formula & case & functional & result \\
\hline
dication [Co(NH$_{3}$)$_{2}$(H$_{2}$O)$_{4}$]²⁺ in water & octahedral, S = 3/2 & ωB97M-V/SMD//B3LYP-D4 with no outer waters & HOMO level -9.973 eV; ε$_{LUMO}$ (orbital may be diffuse) 0.431 eV; solvation energy ΔE$_{solv}$ in implicit solvent -868.7 kJ mol⁻¹; total dipole moment (COM origin) 3.70 D \\
dication [Zr(C$_{3}$H$_{3}$O$_{4}$)(OH)(H$_{2}$O)$_{5}$]²⁺ in water & dodecahedral, singlet, ligand bound by 2 carboxyl O, protonated at carboxyl O; ligand, in any protonation state: malonate & ωB97M-V/SMD//B3LYP-D4 with no outer waters & HOMO level -10.728 eV; ε$_{LUMO}$ (orbital may be diffuse) 0.362 eV; solvation energy ΔE$_{solv}$ in implicit solvent -994.0 kJ mol⁻¹; total dipole moment (COM origin) 22.81 D \\
aqueous [In(C$_{6}$H$_{5}$O$_{7}$)(OH)(H$_{2}$O)$_{2}$]⁻ ion & distorted octahedral, singlet, ligand bound by 1 alcohol OH and 2 carboxyl O, protonated at coordinated alcohol O; ligand, in any protonation state: citrate & ωB97M-V/SMD//B3LYP-D4 with no outer waters & HOMO level -9.740 eV; ε$_{LUMO}$ (orbital may be diffuse) 0.308 eV; solvation energy ΔE$_{solv}$ in implicit solvent -443.2 kJ mol⁻¹; total dipole moment (COM origin) 22.15 D \\
[Ga(C$_{3}$H$_{2}$O$_{4}$)(H$_{2}$O)$_{4}$]⁺(aq) & octahedral, singlet, ligand bound by 2 carboxyl O; ligand, in any protonation state: malonate & ωB97M-V/SMD//B3LYP-D4 with no outer waters & HOMO level -10.176 eV; ε$_{LUMO}$ (orbital may be diffuse) 0.309 eV; solvation energy ΔE$_{solv}$ in implicit solvent -585.0 kJ mol⁻¹; total dipole moment (COM origin) 27.47 D \\
C$_{6}$H$_{8}$NO$_{6}$⁻ anion in water & singlet, protonated at amine N and carboxyl O; ligand, in any protonation state: nitrilotriacetate & ωB97M-V/SMD//B3LYP-D4 with no outer waters & HOMO level -9.906 eV; ε$_{LUMO}$ (orbital may be diffuse) 0.890 eV; solvation energy ΔE$_{solv}$ in implicit solvent -372.6 kJ mol⁻¹; total dipole moment (COM origin) 18.76 D \\
aqueous [Co(C6H5O2)(H2O)4]⁺ & octahedral, quartet, ligand bound by 1 phenolic O and 1 phenolic OH, protonated at coordinated phenolic O; ligand, in any protonation state: catecholate & ωB97M-V/SMD//B3LYP-D4 with no outer waters & HOMO level -7.805 eV; ε$_{LUMO}$ (orbital may be diffuse) 0.483 eV; solvation energy ΔE$_{solv}$ in implicit solvent -342.1 kJ mol⁻¹; total dipole moment (COM origin) 13.79 D \\
dication [Ru(C$_{6}$H$_{5}$O$_{2}$)(H$_{2}$O)$_{4}$]²⁺ in water & octahedral, doublet, ligand bound by 1 phenolic O and 1 phenolic OH, protonated at coordinated phenolic O; ligand, in any protonation state: catecholate & ωB97M-V/SMD//B3LYP-D4 with no outer waters & HOMO level -8.474 eV; ε$_{LUMO}$ (orbital may be diffuse) -1.365 eV; solvation energy ΔE$_{solv}$ in implicit solvent -907.9 kJ mol⁻¹; total dipole moment (COM origin) 19.39 D \\
[Si(C$_{3}$H$_{2}$O$_{4}$)(OH)$_{4}$]²⁻ dianion in the aqueous phase & trigonal bipyramidal, singlet, ligand bound by 1 carboxyl O; ligand, in any protonation state: malonate & ωB97M-V/SMD//B3LYP-D4 with no outer waters & HOMO level -9.514 eV; ε$_{LUMO}$ (orbital may be diffuse) 0.880 eV; solvation energy ΔE$_{solv}$ in implicit solvent -791.7 kJ mol⁻¹; total dipole moment (COM origin) 7.03 D \\
[Ag(C$_{2}$H$_{7}$NO)(H$_{2}$O)]⁺(aq) & distorted T-shaped, singlet, ligand bound by 1 alcohol OH and 1 amine N, protonated at coordinated alcohol O; ligand, in any protonation state: ethanolamine & ωB97M-V/SMD//B3LYP-D4 with no outer waters & HOMO level -9.568 eV; ε$_{LUMO}$ (orbital may be diffuse) 0.450 eV; solvation energy ΔE$_{solv}$ in implicit solvent -253.5 kJ mol⁻¹; total dipole moment (COM origin) 1.20 D \\
aqueous [Cr(H2PO4)(H2O)5]²⁺ & octahedral, quartet, ligand bound by 1 phosphoryl O, protonated at phosphoryl O ×2; ligand, in any protonation state: phosphate & ωB97M-V/SMD//B3LYP-D4 with no outer waters & HOMO level -11.190 eV; ε$_{LUMO}$ (orbital may be diffuse) -0.271 eV; solvation energy ΔE$_{solv}$ in implicit solvent -961.0 kJ mol⁻¹; total dipole moment (COM origin) 16.79 D \\
[VF$_{4}$(H$_{2}$O)$_{2}$]²⁻ dianion in the aqueous phase & distorted octahedral, quartet & ωB97M-V/SMD//B3LYP-D4 with no outer waters & HOMO level -6.009 eV; ε$_{LUMO}$ (orbital may be diffuse) 0.900 eV; solvation energy ΔE$_{solv}$ in implicit solvent -931.8 kJ mol⁻¹; total dipole moment (COM origin) 8.25 D \\
[La(HO$_{2}$)$_{2}$(H$_{2}$O)$_{5}$]⁺(aq) & distorted tricapped trigonal prismatic, singlet, ligand bound by 2 O and 2 OH, protonated at coordinated O ×2; ligand, in any protonation state: peroxide & ωB97M-V/SMD//B3LYP-D4 with no outer waters & HOMO level -9.378 eV; ε$_{LUMO}$ (orbital may be diffuse) 0.376 eV; solvation energy ΔE$_{solv}$ in implicit solvent -508.0 kJ mol⁻¹; total dipole moment (COM origin) 17.18 D \\
aqueous [Ru(C2H3N)(H2O)5]³⁺ & octahedral, doublet, ligand bound by 1 N; ligand, in any protonation state: acetonitrile & ωB97M-V/SMD//B3LYP-D4 with no outer waters & HOMO level -10.745 eV; ε$_{LUMO}$ (orbital may be diffuse) -1.981 eV; solvation energy ΔE$_{solv}$ in implicit solvent -1827.1 kJ mol⁻¹; total dipole moment (COM origin) 3.06 D \\
aqueous [Cu(H2O)6]²⁺ & octahedral, doublet & ωB97M-V/SMD//B3LYP-D4 with no outer waters & HOMO level -11.100 eV; ε$_{LUMO}$ (orbital may be diffuse) -1.126 eV; solvation energy ΔE$_{solv}$ in implicit solvent -919.8 kJ mol⁻¹; total dipole moment (COM origin) 3.80 D \\
aqueous species FeCl$_{6}$³⁻ & octahedral, S = 5/2 & ωB97M-V/SMD//B3LYP-D4 with no outer waters & HOMO level -8.646 eV; ε$_{LUMO}$ (orbital may be diffuse) -0.406 eV; solvation energy ΔE$_{solv}$ in implicit solvent -1484.9 kJ mol⁻¹; total dipole moment (COM origin) 0.01 D \\
aqueous [Ti(C4H4O6)(OH)2(H2O)2] & distorted octahedral, singlet, ligand bound by 1 alcohol O and 1 carboxyl O, protonated at alcohol O and carboxyl O; ligand, in any protonation state: L-tartrate & ωB97M-V/SMD//B3LYP-D4 with no outer waters & HOMO level -10.084 eV; ε$_{LUMO}$ (orbital may be diffuse) 0.461 eV; solvation energy ΔE$_{solv}$ in implicit solvent -206.2 kJ mol⁻¹; dipole magnitude 14.17 D \\